Calculated properties

Task: estimate the r2SCAN result for Y$_{2}$Ni$_{2}$Pb [P4/mbm].
Answer: calculated bandgap 0.00 eV

Q: What does r2SCAN give for TiFeCo$_{2}$ [P4/mmm]?
A: The highest magnetic moment on any atom is 3.14 μ_B, the magnetisation μ$_{0M}$ is 1.35 T, the magnitude of the spin polarisation of the Fermi-level density of states is 37 % and the E(lowest non-FM order) − E(FM) is 30 meV per magnetic atom.